With r2SCAN meta-GGA, we obtain for Ag1 Al1 Se4 Zn2 in No. 121 a polaron effective mass m_p* (holes) of 0.82 m0.
With r2SCAN meta-GGA, we obtain for Au2 La3 Sn2 in No. 12 an Au-site V_zz of 30.5 ×10²¹ V/m², a (V_xx − V_yy)/V_zz at the Au site of 0.35, an abs(C_Q) for Au of 404 MHz and an Au NQR frequency ν_NQR (highest line) of 206 MHz.
Calculations on La replacing Ba (La(Ba)) in Ba2 N2 Zn1 in No. 139 (in the growth regime where the defect forms most readily) with r²SCAN with HSE06 band edges (remark: further charges may be stable) yield a defect formation energy at the valence band maximum (q = +1) of -0.84 eV and a defect formation energy at the valence band maximum (q = 0) of 0.42 eV.
Calculations on Nb on Sn's site in BaSnF6 in R-3 (in the growth that favours it most) with r²SCAN with HSE06 band edges yield a defect formation energy at the valence band maximum (q = +1) of -4.96 eV, a defect formation energy at the valence band maximum (q = 0) of 1.02 eV and a defect formation energy at the valence band maximum (q = -1) of 7.85 eV.
With r²SCAN + SOC, we obtain for electrons in the conduction band of tetragonal cadmium diphosphide a maximum S²σ/τ at room temperature of 8.8 ×10¹⁰ W/(m K² s), a maximum S²σ/τ at 600 K of 18 ×10¹⁰ W/(m K² s) and a maximum S²σ/τ at 900 K of 32 ×10¹⁰ W/(m K² s).
Calculations on C replacing Bi (C(Bi)) in Bi1 O3 Y3 in No. 12 (in the growth regime where the defect forms most readily) with r²SCAN with HSE06 band edges (remark: further charges may be stable) yield a defect formation energy at the valence band maximum (q = -1) of 0.38 eV.
With r2SCAN meta-GGA, we obtain for Ir2 Ni2 Ru1 in No. 71 an Ir-site V_zz of -6.27 ×10²¹ V/m², a (V_xx − V_yy)/V_zz at the Ir site of 0.91, an abs(C_Q) for Ir of 124 MHz and an Ir NQR frequency ν_NQR (highest line) of 69.9 MHz.
Calculations on the 197Au Mössbauer spectrum of Nb4AuSnB2 in P-6m2 with r2SCAN meta-GGA yield an Au Mössbauer ΔE_Q of -3.72 mm/s, an Au-site V_zz of -35.1 ×10²¹ V/m² and a (V_xx − V_yy)/V_zz at the Au site of 0.00.